## AlMo5 (Cmmm)
GGA-PBEsol results
average volume per atom: 15.2 Å^3/atom

## Zr2TaNbGe2 (Immm)
mBEEF results
average volume per atom: 18.2 Å^3/atom